First-principles data

r2SCAN+rVV10 gives a freestanding ($\bar{1}$11)-oriented monoclinic ZrO$_2$ (P21/c) thin film with a thickness of 3 cation layers (with 4 adsorbed H$_2$O per face in a 44 Å² surface unit cell) (remark: not checked against measurements; some molecules are loosely bound and turn easily; sensitive to the arrangement of H; the k-mesh can miss a band edge) an EA (bulk band edge, higher-vacuum-level surface) of 2.41 eV and an E$_{ea}$ relative to the bulk conduction-band edge (face with the lower vacuum energy) of 1.49 eV.